r²SCAN+SOC gives RhPt2Al4 [R-3m] a density of states within about 0.2 eV of the Fermi level of 0.133 states/eV per atom.
PET-OMAD-S (machine-learned potential) gives SrZrPd2 [P4/mmm] (-1.5% biaxial strain in the (001) plane) (remark: without LO-TO splitting) a highest zone-center phonon frequency of 178 cm⁻¹.
r2SCAN predicts that CsTiO6Br [P312] has a lowest optical phonon at the zone centre (negative if imaginary) of 57.04 cm⁻¹, a mean electronic relative permittivity of 3.681 and a long-wavelength refractive index (mean over directions) of 1.919.
PBEsol gives Cs2 P2 Si1 [No. 72] a lowest optical phonon at the zone centre (negative if imaginary) of 38.80 cm⁻¹, a mean electronic relative permittivity of 5.854 and a long-wavelength refractive index (mean over directions) of 2.419.